Calculated properties

Crystal; Space group; Case; Method; Remark; Formation energy [eV per atom]; expt.
tetragonal Sr2BaPBi; P4/mmm, #123; -; TM; -; -0.9; -
orthorhombic Hf3WCo2Ge3; Amm2, #38; -; DFT-LDA; doubtful: it includes the strain energy of another functional's geometry; -0.6; -
orthorhombic AlGaNAs; Pmm2, #25; -; SCAN; doubtful: it includes the strain energy of another functional's geometry; -0.4; -
Si5C3; P-4m2; -; r²SCAN; -; 0.9; -
orthorhombic InGa4P2As3; Imm2, #44; -; GGA-PBEsol; -; -0.3; -
monoclinic ZrTi3Si3Ge; Pm, #6; -; SG4; -; -0.9; -
cubic lanthanum polonide (LaPo); Fm-3m, #225; -; HSE; doubtful: it includes the strain energy of another functional's geometry; -1.5; -
Ti6Ga2C; Fm-3m; -; BLYP; doubtful: it includes the strain energy of another functional's geometry; -0.4; -
tetragonal Pb2TiTaO6; P4/mmm, #123; -; HSE; doubtful: it includes the strain energy of another functional's geometry; -2.3; -
Pt8Zr; I4/mmm; -; r²SCAN; -; -0.5; -
trigonal SnW2O8; P-3m1, #164; -; r2SCAN+rVV10; doubtful: it includes the strain energy of another functional's geometry; -2.1; -
tetragonal Cu6AlGe; P4/mmm, #123; -; r2SCAN+rVV10; -; -0.1; -
tetragonal PoCl2; P4/mmm, #123; Pmmm initial structure; GGA-PBEsol; -; -0.3; -
cubic Ti6RhPd; Pm-3, #200; -; GGA-PBEsol; -; -0.4; -
tetragonal WTiO4; I41md, #109; -; GGA-PBEsol; -; -2.5; -
cubic TiTaCr4; F-43m, #216; -; HSE; doubtful: it includes the strain energy of another functional's geometry; 0.6; -
ZnSiO3; R-3c; -; r²SCAN; -; -2.3; ZnSiO3 (phase not stated): formation enthalpy -1260 kJ/mol (298 K)
BaTeH6; C2; -; r²SCAN; -; 0.2; -
orthorhombic InAl3P2Sb2; Cmm2, #35; -; MACE-MPA-0 (machine-learned potential); -; -0.3; -
Sr2ScRuO6; C2/m; -; MACE-MPA-0 (machine-learned potential); -; -2.6; -
hexagonal cadmium cyanamide (CdCN2); P63/mmc, #194; -; PET-OMat-S (machine-learned potential); -; 0.0; -
hexagonal Ti5Mo; P6/mmm, #191; -; GGA-PBEsol; -; 0.0; -
orthorhombic ScMnGe; Pnma, #62; -; AM05; doubtful: it includes the strain energy of another functional's geometry; -0.6; -
MnAl2; P4/mmm; -; GGA-PBEsol; -; -0.2; -